optB88-vdW//rev-vdW-DF2 run on CH2CCHC on Ru(0001) with 9.8 preadsorbed O atoms per nm², 1.02 nm² cell (remark: the same calculation in rev-vdW-DF2 missed its lab check on clean surfaces; the layer rearranges into a higher form than its reference, and a lower one may exist) finished: formation energy relative to CH4(g) and H2(g) = 5.05 eV, shift in adsorption energy vs. the clean surface (positive if weaker) = 1.57 eV
r²SCAN-D4/SMD//B3LYP-D4 run on the aqueous cleavage of the Si-N bond of Si(OH)3-NH2 (a cluster model of silicon nitride) by H3PO4, 4 further explicit waters, etchant at 1 mol/L, associative path (remark: this method missed its lab check; ωB97M-V's Si-N barriers are far below those from measured etch rates) finished: Gibbs free energy barrier at 25 °C (largest rise from the reactants or any preceding minimum) = 21.5 kJ mol⁻¹, log10 of the Eyring rate constant per bond (s⁻¹) at 25 °C and 1 M etchant = 9.0
DFT-PBEsol run on Tb-doped m-Hf0.5Zr0.5O2 (P21/c), 12.5 cat% Tb, with 3.12% compensating O vacancies, stress-free, one quasi-random Hf14Zr14Tb4O62 cell (remark: not checked against measurements) finished: mean high-frequency relative permittivity = 4.98
LAK on r²SCAN geometries run on amorphous oxide with a metal composition of In:Ga:Zn = 5:1:6, In atom (neighbours O at 2.15, 2.15, 2.17, 2.20, 2.20 and 2.31 Å; nearest metal In at 3.13 Å; 5.35 Å from the defect) at an O vacancy (charge +1; the missing O was bonded to 1 In and 2 Zn; nearest metals Zn at 1.9 Å, Zn at 1.9 Å, In at 2.3 Å, Zn at 2.8 Å and Zn at 3.1 Å) (remark: a learned potential made the glass; it may ionize in a larger cell; this form is never the stable one in HSE06) finished: s-orbital spin population in the atom's PAW sphere = 0.003 electrons, p spin population ρp inside the atom's PAW sphere = 0.002 electrons, net spin of d character in the atom's projector augmented-wave sphere = 0.001 electrons
r²SCAN+rVV10 run on zinc blende Al0.83Sc0.17N with La on 8.33% of the cation sites, stress-free, one quasi-random Al36Sc8La4N48 cell finished: Al effective coordination number = 4.0, average bond distance of Al to its bonded neighbors = 1.913 Å, Sc effective coordination number = 4.0, average bond distance of Sc to its bonded neighbors = 2.076 Å, La effective coordination number = 4.0, average bond distance of La to its bonded neighbors = 2.320 Å
r²SCAN+rVV10 run on orthorhombic Pca2_1 Hf0.5Zr0.5O2 doped with Sn on 6.25% of the cation sites, with uncompensated vacancies on 1.56% of the O sites, stress-free, one quasi-random Hf15Zr15Sn2O63 cell, single domain, axis 1 the long one and 3 along the polarization as counted from fluorite (remark: not checked against measurements) finished: piezoelectric strain constant d33 = -2.1 pm/V, piezoelectric strain constant d31 = -4.0 pm/V, piezoelectric strain constant d32 = -2.7 pm/V, piezoelectric strain constant d15 = -3.7 pm/V, piezoelectric strain constant d24 = 7.2 pm/V, d33,f of a substrate-clamped film along the c axis = -4.04 pm/V
r²SCAN-D4//ωB97X-D3(BJ) run on the gas-phase dissociative electron attachment e⁻ + BClBr → BBr⁻ + Cl (remark: not checked against measurements) finished: reaction threshold energy from thermochemistry at 0 K = 3.53 eV
LAK on r²SCAN geometries run on amorphous oxide with a metal composition of In:Ga:Zn = 5:1:3, Zn atom (bonded to 4 O at 1.92 to 2.04 Å), defect-free, quenched sample 2 (remark: such values missed their lab check; a learned potential made the glass) finished: ⁶⁷Zn NMR quadrupolar coupling parameter C_Q = -17.0 MHz
transition-state theory on rev-vdW-DF2//r²SCAN+rVV10 run on non-crystalline SiO2 with 4.1 surface OH groups per square nanometer, reaction Ru(PhEt)(Et-chd) → Ru(PhEt)* + Et-chd (Ru(PhEt)(Et-chd) = (1-ethyl-1,4-cyclohexadiene)(ethylbenzene)ruthenium) at a full inhibitor layer of acetic acid (bound by AcOH + OH* → C2H3O2* + H2O; 3.4 per nm²), 1.45 nm² cell, gas at 10 Pa (remark: not checked against measurements; from a constrained structure, not a true saddle; one patch of a glass that a learned potential made; the constraint may raise the top; the slab has a lower form; the true top may be higher; with estimated vibrations) finished: log10(k/s⁻¹) from the adsorbed state at 250 °C = -17.5
r²SCAN+rVV10 run on originally adsorbate-free β-Si3N4(10-10) following uptake of 3.0 Cl atoms nm⁻², 1.32 nm² cell (remark: a rebuilt layer, which a real surface needn't reach; from a provisional projection) finished: back-bond strength as mean ICOHP before modification, Si–N bonds that stay intact at surface Si bonding to 1 added Cl = -9.27 eV, ⟨ICOHP⟩ of intact Si–N backbonds, after modification, surface Si with 1 added Cl = -7.99 eV
rev-vdW-DF2 run on the reaction Rh(EtCp)(cod)* + O* → Rh(cyclo[CH2CH2CHCHCH2CHCHCH])(EtCp)* + OH* on Rh(111), cod: 1,5-cyclooctadiene (remark: this method puts whole depositions too far uphill) finished: ΔE_rxn (species adsorbed separately) = -1.48 eV
r²SCAN ΔSCF on r²SCAN+rVV10 geometries run on TiN(111) slab capped by a complete O plane in place of the next N plane, with one O–H bond per three capping O atoms, N atom (in C6H19N2Si, which has no bond to the surface; bonded to 2 C and Si) of reacted SiMe2(NMe2)2 (turned into C6H19N2Si (with H from the slab, with no bond to the surface)), coverage 1.08 per nm² (remark: its lab check passed, but had no case like this; an idealized termination; other products may be lower; the hole is probably overscreened in this small cell; a charge-transfer final state, so the main line may lie higher) finished: binding energy Eb of the nitrogen 1s level with respect to the Fermi energy after calibration to one experimental line = 400.79 eV, XPS chemical shift of N 1s from the substrate component = 3.57 eV, N 1s core-level shift from the substrate line (final-state part only) = 2.48 eV
scalar-relativistic r²SCAN run on isolated system of one neutral palladium atom and one neutral mercury atom, lowest electronic state found, head-on collision, by centre-of-mass energy (remark: not checked against measurements) finished: distance of closest approach at 1 eV = 2.081 Å, distance of closest approach at 3 eV = 1.961 Å, distance of closest approach at 10 eV = 1.761 Å, distance of closest approach at 30 eV = 1.532 Å, distance of closest approach at 100 eV = 1.254 Å, distance of closest approach at 300 eV = 0.998 Å
PBE0-D3(BJ) run on gaseous B(CH2tBu)Cl2 finished: distance from the central B to the ligand C atom = 1.558 Å, distance from the central B to the ligand Cl atom = 1.753 Å, intrinsic atomic orbital charge on the central B = 0.23 e, Bader charge of the central B atom = 2.02 e
r²SCAN ΔSCF on HSE06 geometries run on As-terminated In0.5Ga0.5As(001)/Al2O3 heterostructure, mean line of the regular As atoms inside the In0.5Ga0.5As in a stack (remark: one small model of the interface; the alloy is an ordered stand-in) finished: As 3d ΔBE, solid (vs. In0.5Ga0.5As VBM) minus AsH3 gas (vs. vacuum level) = -8.38 eV
CCSD(T)//ωB97X-D3(BJ) run on the gas-phase dissociative electron attachment e⁻ + NiBr(NH2) → Ni(NH2) + Br⁻ (remark: not checked against measurements; spin-contaminated) finished: reaction threshold energy from thermochemistry at 0 K = 0.36 eV
PBEsol ΔSCF on r²SCAN+rVV10 geometries run on pristine RuAl (110) facet, C atom (bonded to 3 H and O; C-O 1.40 Å) of intact adsorbed Ti(OMe)4, coverage 1.00 per nm² (remark: its lab check passed, but had no case like this) finished: binding energy Eb of the carbon 1s level with respect to the Fermi energy after calibration to one experimental line = 285.76 eV
ωB97M-V//ωB97X-D3(BJ) run on gas-phase dissociative electron attachment e⁻ + In(CH2tBu)Cl2 → In(CH2tBu)Cl⁻ + Cl (remark: not checked against measurements) finished: reaction threshold energy from thermochemistry at 0 K = 1.88 eV
r²SCAN + spin-orbit coupling run on RbGa7 (space group R-3m), r2SCAN structure finished: Sharvin conductance per unit area through the (0001) plane = 0.0524 ×10¹⁵ S/m², Sharvin conductance per unit area through the (10-10) plane = 0.184 ×10¹⁵ S/m², Sharvin conductance per unit area through the (11-20) plane = 0.186 ×10¹⁵ S/m², Sharvin conductance per unit area through the (10-11) plane = 0.180 ×10¹⁵ S/m²
DFT-r2SCAN run on an O vacancy holding two H in amorphous In-Ga-Zn oxide (In:Ga:Zn = 1:1:4), mean over sites (remark: a learned potential made the glass; not checked against measurements) finished: ΔE_fill per H from H2 gas, empty vacancy q = 0, filled vacancy q = 0, EF at CBM (negative = energetically favourable) = 0.02 eV, ΔE_fill per H from H2 gas, empty vacancy q = +2, filled vacancy q = 0, EF at CBM (negative = energetically favourable) = 0.05 eV
RPBE on rescaled rev-vdW-DF2 geometries run on one zinc atom incorporated on the aluminum sublattice of NiAl at 4.2 Å below the Al/Ni-terminated (110) face (remark: the same calculation in rev-vdW-DF2 missed its lab check on pure metals) finished: Zn_Al defect formation energy with chemical potentials from solid Zn and solid Al = 0.77 eV
DFT-HSE06 run on diamond-cubic Si Σ3 (22-1)/(001)[1-10] ATGB (remark: not checked against measurements) finished: work of separation = 2.61 J/m2
r²SCAN + Boltzmann transport run on O adsorbed on Si-terminated NiSi(001) (MnP structure, one adatom per cell), cut with its top layer 0.59 Å above the next (Ni) layer, 103 Å² surface cell (remark: this method missed its lab check on pure metals; the bare face reconstructs in this cell; includes a change of the whole surface's reconstruction) finished: non-specularity 1 − p of electron scattering (0 if specular) = 0.719, thickness-normalized surface resistivity contribution, Δρ·t per surface, thick film, current-direction average = 12.71 μΩ cm nm, surface-scattering contribution to the resistivity–thickness product per surface, thick-film limit, current along [010] = 17.70 μΩ cm nm, surface-scattering contribution to the resistivity–thickness product per surface, thick-film limit, current along [100] = 7.77 μΩ cm nm, diffuse surface scattering cross section per defect = 30.1 Å², defect-induced increase in the resistivity-thickness product, scaled to a defect density of 1 nm⁻² = 5.32 μΩ cm nm
optB88-vdW//rev-vdW-DF2 run on Al(N(CH3)3) adsorbed on Al-terminated γ-TiAl(110) (remark: the same calculation in rev-vdW-DF2 missed its lab check) finished: E_form using solid Al and CH4, NH3 and H2 gases as references = 1.47 eV